Computed values

the product complex of the gas-phase protolysis TaCp(CO)4 + HI → TaI(CO)4 + CpH, singlet by ωB97X-D3(BJ) => entropy minus the summed entropies of the isolated reactants, all at 1 bar and 298 K -153.3 J/(mol K), Σq_Hirshfeld (atoms of reactant 1) 0.20 e
the reactant complex of the gas-phase oxidative addition RhCl(CO)2 + HF → RhHClF(CO)2, singlet by ωB97X-D3(BJ) => entropy minus the summed entropies of the isolated reactants, all at 1 bar and 298 K -140.7 J/(mol K), Cl–H bond length (additional bond between the reactants) 1.98 Å, Cl-H Mayer bond order (extra bond between the reactants) 0.19, Σq_Hirshfeld (atoms of reactant 1) -0.03 e
the product complex of the gas-phase ligand exchange Rh(CH2CHCH2)(CO)2 + SiCl(CH3)3 → RhCl(CO)2 + Si(CH2CHCH2)(CH3)3, singlet by ωB97X-D3(BJ) => entropy minus the summed entropies of the isolated reactants, all at 1 bar and 298 K -171.2 J/(mol K), Σq_Hirshfeld (atoms of reactant 1) 0.24 e
reactant complex of the gas-phase silylation Sc(N(CH3)2)3 + SiH4 → Sc(N(CH3)2)2(SiH3) + HN(CH3)2, in the singlet electronic state by ωB97X-D3(BJ) => entropy minus the summed entropies of the isolated reactants, all at 1 bar and 298 K -136.1 J/(mol K), Sc–H bond length (additional bond between the reactants) 2.13 Å, Sc-H Mayer bond order (extra bond between the reactants) 0.20, N–Si bond length (additional bond between the reactants) 2.66 Å, N-Si Mayer bond order (extra bond between the reactants) 0.16, Σq_Hirshfeld (atoms of reactant 1) -0.06 e